Calculations on the reaction Hf(PEt3)* + 4 F* → Hf vacancy + HfF4(PEt3)(g) at a top Hf atom (originally bonded to 6 F) on HfF4(100) (1.52 nm² cell) with HSE06-D3(BJ)//r2SCAN+rVV10 (remark: not checked against measurements) yield a desorption energy (E_des) of the etch product of 4.21 eV.

Calculations on an isolated neutral Co–Rh atom pair (pair energy minus the sum of the isolated-atom energies, lowest state found) with scalar-relativistic r2SCAN (remark: not checked against measurements) yield a V(r = 0.3 Å) of 7800.8 eV, a V(r = 0.35 Å) of 5239.0 eV, a V(r = 0.4 Å) of 3634.3 eV, a V(r = 0.45 Å) of 2595.9 eV, a V(r = 0.5 Å) of 1906.3 eV and a V(r = 0.6 Å) of 1015.7 eV.